compound  space group  functional  remark  transverse elastic wave velocity in the polycrystal [km/s]  Debye temperature from elastic wave velocities [K]
AlAsO4 (aluminum arsenate)  I41md  DFT-PBEsol  -  5.195  819.1
ordered Cd0.5Hg0.25Zn0.25S  Pmm2  DFT-PBEsol  -  1.916  224.7
KRbTiF4Cl2  Cm  DFT-PBEsol  -  1.694  206.3
Sr2HfSe4  Pbam  DFT-PBEsol  -  2.099  231.1
Fe2CoNiPd4P4  I-42m  PET-OMat-S (machine-learned potential)  -  2.591  371.6
CsAlC2S5O  P1  SevenNet-0 (machine-learned potential)  -  1.904  223.4
K2CdGeS4  C2  DFT-HSE06  -  1.720  190.5
Cs4AgAuPAs  Cm  PET-MAD-S 1.6 (machine-learned potential)  -  1.242  125.3
ordered In0.5Al0.5BP2  Pm  DFT-PBEsol  -  4.004  517.0
ordered Pb2Cd0.5Hg0.5S2Se  P1  DFT-PBEsol  -  1.561  175.5
Ca3Fe2CuO6  C2/m  PET-OMat-S (machine-learned potential)  -  3.408  487.3
Sn2Si2CGe3  Amm2  SevenNet-0 (machine-learned potential)  doubtful: it relaxed to a cell whose proportions differ from the given one's by over 8%  2.014  239.2
Sc2SSe2  Immm  DFT-r2SCAN  -  3.065  353.9
Ta2NbCo6Ga3  Immm  MACE-MPA-0 (machine-learned potential)  -  2.300  328.7
Li2ScRhO4  P2/m  DFT-PBEsol  -  3.592  563.4
NiPt5Co2  I4/mmm  PET-OMat-S (machine-learned potential)  -  2.303  317.5
Mn6FeCoNi4  I4/mmm  PET-OMat-S (machine-learned potential)  -  2.798  406.9
Hg3STeSe  P21  PET-MAD-S 1.6 (machine-learned potential)  -  1.315  141.6
Al2Ga4PAs5  Pmm2  PET-MAD-S 1.6 (machine-learned potential)  -  3.015  353.3
SnTiO3  P21/m  DFT-r2SCAN  -  2.462  333.0
Ni5AuPd2  Cmmm  EAM (force field)  -  1.990  284.6
CsRbScInO4  P2/m  DFT-PBEsol  -  2.915  386.9
Sr5MgSe4S2  C2/m  DFT-PBEsol  -  2.662  292.3
MgInAlSe2S2  C2  DFT-PBEsol  -  2.129  241.6
Cu2HgSiSTe2Se  Cm  DFT-PBEsol  -  1.907  221.6
YGaAl2N4  Pmm2  GAM  -  4.011  570.8
PbB2ZrS5O  P1  DFT-PBEsol  -  2.115  260.3
HgSb2Se2Cl2  C2/m  optB88-vdW  -  1.371  152.1
TaMo2Pt  Ama2  DFT-r2SCAN  -  2.657  351.3
Ba2SrPbPt2O6  Cm  MACE-MPA-0 (machine-learned potential)  -  2.066  266.5
La2Al2SeS3  Pm  DFT-PBEsol  -  3.010  358.1
ScAsO4 (scandium arsenate)  P21/c  DFT-r2SCAN  -  4.974  753.3